DFT results

When K₆Pt₃Ge₂C₁₆N₁₈ (No. 1) (widely separated impurity pair) is calculated with DSH, the computed width of the largest electronic gap close to EF is 3.886 eV and the computed energy separation between the highest filled and lowest empty states is 3.886 eV.
When hexagonal mercuric oxide is calculated with rev-vdW-DF2, the computed width of the largest electronic gap close to EF is 1.298 eV and the computed energy separation between the highest filled and lowest empty states is 1.298 eV. Measurements on HgO (Pnma) find a band gap of 2.2 eV.